cubic PtHfSi (space group F4̄3m, cubic), neutral Si vacancy defect (Vac(Si)), 24-atom simulation cell, with respect to the elemental phases by DFT-PBEsol (remark: doubtful: it includes the strain energy of another functional's geometry) -> energy of formation 3.87 eV